First-principles data

Y2P (R-3m) by DFT-r2SCAN => phonon-limited resistivity at room temperature along the most conductive direction (r2SCAN) 28.44 micro-ohm cm, resistivity ratio of the least conductive to the most conductive direction at the r2SCAN level 3.96, ρph(77 K) from Ziman's formula with r2SCAN 6.37 micro-ohm cm, phonon-limited (1/ρ)(dρ/dT) at room temperature from r2SCAN 0.36 % per K, Drude momentum relaxation time at room temperature calculated with r²SCAN 13.1 fs, r2SCAN plasma frequency 3.14 eV
ThB₂ (P6/mmm, No. 191) by DFT-r2SCAN => phonon-limited resistivity at room temperature along the most conductive direction (r2SCAN) 12.66 micro-ohm cm, resistivity ratio of the least conductive to the most conductive direction at the r2SCAN level 1.16, ρph(77 K) from Ziman's formula with r2SCAN 1.42 micro-ohm cm, phonon-limited (1/ρ)(dρ/dT) at room temperature from r2SCAN 0.461 % per K, Drude scattering time τ at room temperature 17.4 fs, r2SCAN plasma frequency 4.49 eV
Cu₃Al (P6₃/mmc, No. 194) by DFT-r2SCAN => phonon-limited resistivity at room temperature along the most conductive direction (r2SCAN) 3.32 micro-ohm cm, resistivity ratio of the least conductive to the most conductive direction at the r2SCAN level 1.48, ρph(77 K) from Ziman's formula with r2SCAN 0.59 micro-ohm cm, phonon-limited (1/ρ)(dρ/dT) at room temperature from r2SCAN 0.372 % per K, Drude momentum relaxation time at room temperature calculated with r²SCAN 17.0 fs, r2SCAN plasma frequency 8.23 eV
Zr₂GeAsTe₂ (P4̄m2, No. 115) by DFT-r2SCAN => phonon-limited resistivity at room temperature along the most conductive direction (r2SCAN) 13.46 micro-ohm cm
V₆ReGa (Pm3̄, No. 200) by DFT-r2SCAN => phonon-limited resistivity at room temperature along the most conductive direction (r2SCAN) 47.19 micro-ohm cm
YNiGa₄ (Cmcm, No. 63) by DFT-r2SCAN => phonon-limited resistivity at room temperature along the most conductive direction (r2SCAN) 16.04 micro-ohm cm, resistivity ratio of the least conductive to the most conductive direction at the r2SCAN level 2.28, electron-phonon resistivity at 77 K in the Ziman approximation 3.95 micro-ohm cm, phonon-limited (1/ρ)(dρ/dT) at room temperature from r2SCAN 0.353 % per K, Drude momentum relaxation time at room temperature calculated with r²SCAN 9.6 fs, r2SCAN plasma frequency 4.81 eV
TiNbB₄ (P6/mmm, No. 191) by DFT-r2SCAN => phonon-limited resistivity at room temperature along the most conductive direction (r2SCAN) 5.79 micro-ohm cm, resistivity ratio of the least conductive to the most conductive direction at the r2SCAN level 1.06, ρph(77 K) from Ziman's formula with r2SCAN 0.28 micro-ohm cm, phonon-limited (1/ρ)(dρ/dT) at room temperature from r2SCAN 0.50 % per K, Drude momentum relaxation time at room temperature calculated with r²SCAN 18.0 fs, r2SCAN plasma frequency 6.79 eV
Mg₂ZnIn (P4/mmm, No. 123) by DFT-r2SCAN => phonon-limited resistivity at room temperature along the most conductive direction (r2SCAN) 6.42 micro-ohm cm, resistivity ratio of the least conductive to the most conductive direction at the r2SCAN level 1.05, ρph(77 K) from Ziman's formula with r2SCAN 1.33 micro-ohm cm, phonon-limited (1/ρ)(dρ/dT) at room temperature from r2SCAN 0.348 % per K, Drude momentum relaxation time at room temperature calculated with r²SCAN 9.0 fs, r2SCAN plasma frequency 9.09 eV
MgPd₂Ag (Fm3̄m, No. 225) by DFT-r2SCAN => phonon-limited resistivity at room temperature along the most conductive direction (r2SCAN) 3.55 micro-ohm cm, resistivity ratio of the least conductive to the most conductive direction at the r2SCAN level 1, ρph(77 K) from Ziman's formula with r2SCAN 0.68 micro-ohm cm, phonon-limited (1/ρ)(dρ/dT) at room temperature from r2SCAN 0.35 % per K, Drude momentum relaxation time at room temperature calculated with r²SCAN 39.4 fs, r2SCAN plasma frequency 5.91 eV
ordered Mg₀.₄Zn₀.₆Pd (Pmmm, No. 47) by DFT-r2SCAN => phonon-limited resistivity at room temperature along the most conductive direction (r2SCAN) 3.08 micro-ohm cm, resistivity ratio of the least conductive to the most conductive direction at the r2SCAN level 2.34, ρph(77 K) from Ziman's formula with r2SCAN 0.81 micro-ohm cm, phonon-limited (1/ρ)(dρ/dT) at room temperature from r2SCAN 0.354 % per K, Drude momentum relaxation time at room temperature calculated with r²SCAN 24.8 fs, r2SCAN plasma frequency 6.63 eV
ZrPd₂ (I4/mmm, No. 139) by DFT-r2SCAN => phonon-limited resistivity at room temperature along the most conductive direction (r2SCAN) 13.14 micro-ohm cm, resistivity ratio of the least conductive to the most conductive direction at the r2SCAN level 1.89, ρph(77 K) from Ziman's formula with r2SCAN 2.91 micro-ohm cm, phonon-limited (1/ρ)(dρ/dT) at room temperature from r2SCAN 0.351 % per K, Drude momentum relaxation time at room temperature calculated with r²SCAN 15.4 fs, r2SCAN plasma frequency 4.51 eV
LiAuSb (F4̄3m, No. 216) by DFT-r2SCAN => phonon-limited resistivity at room temperature along the most conductive direction (r2SCAN) 12.47 micro-ohm cm, resistivity ratio of the least conductive to the most conductive direction at the r2SCAN level 1, ρph(77 K) from Ziman's formula with r2SCAN 2.35 micro-ohm cm, phonon-limited (1/ρ)(dρ/dT) at room temperature from r2SCAN 0.354 % per K, Drude momentum relaxation time at room temperature calculated with r²SCAN 9.7 fs, r2SCAN plasma frequency 6.37 eV
SrBeSi (P6₃/mmc, No. 194) by DFT-r2SCAN => phonon-limited resistivity at room temperature along the most conductive direction (r2SCAN) 35.13 micro-ohm cm, resistivity ratio of the least conductive to the most conductive direction at the r2SCAN level 2.85, ρph(77 K) from Ziman's formula with r2SCAN 4.20 micro-ohm cm, phonon-limited (1/ρ)(dρ/dT) at room temperature from r2SCAN 0.43 % per K, Drude momentum relaxation time at room temperature calculated with r²SCAN 21.6 fs, r2SCAN plasma frequency 2.25 eV
CaMgAg₂ (Fm3̄m, No. 225) by DFT-r2SCAN => phonon-limited resistivity at room temperature along the most conductive direction (r2SCAN) 14.98 micro-ohm cm, resistivity ratio of the least conductive to the most conductive direction at the r2SCAN level 1, electron-phonon resistivity at 77 K in the Ziman approximation 3.36 micro-ohm cm, phonon-limited (1/ρ)(dρ/dT) at room temperature from r2SCAN 0.34 % per K, Drude momentum relaxation time at room temperature calculated with r²SCAN 7.6 fs, r2SCAN plasma frequency 6.56 eV
LiNi₂Al₄ (R3̄m, No. 166) by DFT-r2SCAN => phonon-limited resistivity at room temperature along the most conductive direction (r2SCAN) 5.59 micro-ohm cm
CaGa (Cmcm, No. 63) by DFT-r2SCAN => phonon-limited resistivity at room temperature along the most conductive direction (r2SCAN) 21.42 micro-ohm cm, resistivity ratio of the least conductive to the most conductive direction at the r2SCAN level 4.4, ρph(77 K) from Ziman's formula with r2SCAN 8.33 micro-ohm cm, phonon-limited (1/ρ)(dρ/dT) at room temperature from r2SCAN 0.346 % per K, Drude momentum relaxation time at room temperature calculated with r²SCAN 6.9 fs, r2SCAN plasma frequency 4.19 eV
Mg₂Rh₄TlPb (P4/mmm, No. 123) by DFT-r2SCAN => phonon-limited resistivity at room temperature along the most conductive direction (r2SCAN) 5.12 micro-ohm cm, resistivity ratio of the least conductive to the most conductive direction at the r2SCAN level 1, ρph(77 K) from Ziman's formula with r2SCAN 0.88 micro-ohm cm, phonon-limited (1/ρ)(dρ/dT) at room temperature from r2SCAN 0.36 % per K, Drude scattering time τ at room temperature 54.0 fs, r2SCAN plasma frequency 4.21 eV
NaCl-type ZrAs by DFT-r2SCAN => phonon-limited resistivity at room temperature along the most conductive direction (r2SCAN) 41.07 micro-ohm cm, resistivity ratio of the least conductive to the most conductive direction at the r2SCAN level 1, ρph(77 K) from Ziman's formula with r2SCAN 8.13 micro-ohm cm, phonon-limited (1/ρ)(dρ/dT) at room temperature from r2SCAN 0.348 % per K, Drude momentum relaxation time at room temperature calculated with r²SCAN 3.2 fs, r2SCAN plasma frequency 6.12 eV
Sc₂TcAl (Fm3̄m, No. 225) by DFT-r2SCAN => phonon-limited resistivity at room temperature along the most conductive direction (r2SCAN) 14.93 micro-ohm cm, resistivity ratio of the least conductive to the most conductive direction at the r2SCAN level 1, ρph(77 K) from Ziman's formula with r2SCAN 1.94 micro-ohm cm, phonon-limited (1/ρ)(dρ/dT) at room temperature from r2SCAN 0.38 % per K, Drude momentum relaxation time at room temperature calculated with r²SCAN 14.5 fs, r2SCAN plasma frequency 4.75 eV
LaNi₂B₂C (I4/mmm, No. 139) by DFT-r2SCAN => phonon-limited resistivity at room temperature along the most conductive direction (r2SCAN) 14.63 micro-ohm cm, resistivity ratio of the least conductive to the most conductive direction at the r2SCAN level 1.68, ρph(77 K) from Ziman's formula with r2SCAN 2.05 micro-ohm cm, temperature coefficient of the phonon-limited resistivity at room temperature 0.41 % per K, Drude momentum relaxation time at room temperature calculated with r²SCAN 13.8 fs, r2SCAN plasma frequency 4.59 eV
SrPdSi₃ (I4mm, No. 107) by DFT-r2SCAN => phonon-limited resistivity at room temperature along the most conductive direction (r2SCAN) 18.73 micro-ohm cm, resistivity ratio of the least conductive to the most conductive direction at the r2SCAN level 2.03, ρph(77 K) from Ziman's formula with r2SCAN 2.89 micro-ohm cm, temperature coefficient of the phonon-limited resistivity at room temperature 0.381 % per K, Drude momentum relaxation time at room temperature calculated with r²SCAN 7.9 fs, r2SCAN plasma frequency 5.25 eV
fluorite-type LaH2 (Fm-3m) by DFT-r2SCAN => phonon-limited resistivity at room temperature along the most conductive direction (r2SCAN) 21.12 micro-ohm cm
CeMg2Si2-type BaPd₂As₂ by DFT-r2SCAN => phonon-limited resistivity at room temperature along the most conductive direction (r2SCAN) 22.49 micro-ohm cm, resistivity ratio of the least conductive to the most conductive direction at the r2SCAN level 2.18, ρph(77 K) from Ziman's formula with r2SCAN 5.58 micro-ohm cm, phonon-limited (1/ρ)(dρ/dT) at room temperature from r2SCAN 0.35 % per K, Drude momentum relaxation time at room temperature calculated with r²SCAN 9.9 fs, r2SCAN plasma frequency 4.24 eV
LaCo₂B₂ (I4/mmm, No. 139) by DFT-r2SCAN => phonon-limited resistivity at room temperature along the most conductive direction (r2SCAN) 19.00 micro-ohm cm, resistivity ratio of the least conductive to the most conductive direction at the r2SCAN level 1.39, ρph(77 K) from Ziman's formula with r2SCAN 2.92 micro-ohm cm, temperature coefficient of the phonon-limited resistivity at room temperature 0.42 % per K, Drude momentum relaxation time at room temperature calculated with r²SCAN 14.4 fs, r2SCAN plasma frequency 3.82 eV